DFT results

When scandium-site chromium (Cr$_\text{Sc}$) in scandium oxyiodide [P6cc] is calculated with derived from HSE06, and from the study of a defect (r²SCAN+rVV10, against HSE06's band edges), the distance of Cr's acceptor level from the nearer band edge is 1.73 eV.